- Li2MgSc4Si8O24 [C2/m], ion: Li, by: vacancy, directions: 1: a learned potential (on structures that it relaxed and DFT didn't) migration barrier for Li by vacancies along the easiest path, by a learned potential 1.11 eV